First-principles data

## Cd2Zn3S4Se (R3m)
PBEsol results
remark: doubtful
static k value: 9.7

## Cd2SeTe (R-3m)
PET-MAD-S 1.6 (machine-learned potential) results
cell volume per atom: 25.5 Å^3/atom